Simulation summary

| formula | case | functional | remark | result |
|---|---|---|---|---|
| OH-terminated amorphous SiO2 (4.1 OH nm⁻²) | band of the N-C stretch of CH2 bonded to C and N (mixed with the N-C stretch of CH3 bonded to N; skeletal bend at Hf bonded to two N and two O; 2 modes per cell) at the reacting site after the step O-H* + O-Hf(NEtMe)3* → (O)2Hf(NEtMe)2* + HNEtMe (earlier: Hf(NEtMe)4 binds at O-H and loses NEtMe as HNEtMe), in-plane cell area of 1.5 nm² | PBEsol | not checked against measurements; one small patch, and a learned potential made the glass; the product may have lower forms; rough, from few k-points | infrared intensity per cell, sum of the two in-plane polarizations 100 km/mol |
| Si(001)-(2×1) slab with the remaining surface sites passivated by hydrogen | band of the bend of SiH bonded to Cl and two Si (the higher in wavenumber of 2 such; one mode per cell) at the reacting site before the step Cl* + H* → HCl(g) (with one atom from each of two neighbouring top atoms that aren't dimerised (SiH-Cl and SiH-H); each site atom also has an outer H), in-plane cell area of 2.4 nm² | PBEsol | not checked against measurements | infrared band strength per cell for out-of-plane polarisation 16 km/mol |
| β-Si3N4(0001) with 6.0 NH2 and 6.0 NH per nm² | band of the C-H stretch of CH3 bonded to N (the higher in wavenumber of 2 such; 2 modes per cell) at the reacting site after the step N-H* + SiMe3(NMe2) → N-SiMe2(NMe2)* + CH4, 1.5 nm² cell | r²SCAN+rVV10 | not checked against measurements; the product may have lower forms | infrared band strength per cell for out-of-plane polarisation 4.0 km/mol |
| germanium (100)-(2×1) surface with one OH group and one hydrogen atom per dimer and the groups lined up on one side of the row | band of the twist of CH2 bonded to C and N (mixed with the rock of CH3 bonded to C; the lower in wavenumber of 2 such; 2 modes per cell) at the reacting site after the step O-H* + Hf(NEtMe)4 → O-Hf(NEtMe)3* + HNEtMe, in-plane cell area of 1.3 nm² | PBEsol | not checked against measurements; the product may have lower forms; rough, from few k-points | infrared intensity per cell, sum of the two in-plane polarizations 14 km/mol |